Crystal & Space group & Case & Theory & Result \\
\hline
SrGaSnH & #156 & element: Sr & PBEsol, harmonic & lowest zone-centre optic phonon frequency in PBEsol (negative values denote imaginary modes) 107 cm^-1; highest zone-centre vibrational frequency in PBEsol neglecting LO–TO splitting 1197 cm^-1; lowest cell-doubling zone-boundary phonon frequency from PBEsol (imaginary frequencies given as negative) 50 cm^-1; GGA-PBEsol frequency of the leading phonon instability (negative, 0 if absent) 0 cm^-1; maximum lattice vibrational frequency at the PBEsol level 1269 cm^-1; mean vibrational frequency calculated with the PBEsol functional 312 cm^-1 \\
cubic antiperovskite Ba$_3$BiN & - & element: Ba & PBEsol, harmonic & lowest zone-centre optic phonon frequency in PBEsol (negative values denote imaginary modes) -183 cm^-1; highest zone-centre vibrational frequency in PBEsol neglecting LO–TO splitting 108 cm^-1; lowest cell-doubling zone-boundary phonon frequency from PBEsol (imaginary frequencies given as negative) -93 cm^-1; GGA-PBEsol frequency of the leading phonon instability (negative, 0 if absent) -183 cm^-1; maximum lattice vibrational frequency at the PBEsol level 329 cm^-1 \\
NaInSnTe4 & I-4 & element: In & PBEsol, harmonic & lowest zone-centre optic phonon frequency in PBEsol (negative values denote imaginary modes) 35 cm^-1; highest zone-centre vibrational frequency in PBEsol neglecting LO–TO splitting 185 cm^-1; lowest cell-doubling zone-boundary phonon frequency from PBEsol (imaginary frequencies given as negative) 12 cm^-1; GGA-PBEsol frequency of the leading phonon instability (negative, 0 if absent) 0 cm^-1; maximum lattice vibrational frequency at the PBEsol level 191 cm^-1; mean vibrational frequency calculated with the PBEsol functional 102 cm^-1 \\
Cs$_2$CuSb & #63 & element: Cu & PBEsol, harmonic & lowest zone-centre optic phonon frequency in PBEsol (negative values denote imaginary modes) 33 cm^-1; highest zone-centre vibrational frequency in PBEsol neglecting LO–TO splitting 245 cm^-1; lowest cell-doubling zone-boundary phonon frequency from PBEsol (imaginary frequencies given as negative) 14 cm^-1; GGA-PBEsol frequency of the leading phonon instability (negative, 0 if absent) 0 cm^-1; maximum lattice vibrational frequency at the PBEsol level 248 cm^-1; mean vibrational frequency calculated with the PBEsol functional 75 cm^-1 \\